DFT results

Crystal; Space group; Case; Theory; avg. NN distance rNN [angstrom]; Distance between the top and bottom atomic planes of the slab [angstrom]; Shortest interatomic distance d_min [angstrom]
CdZnTe₂ (cadmium zinc telluride); I-42d, tetragonal; (110) face, 6.7 Å slab; DFT-PBEsol; 2.635; 5.014; 2.572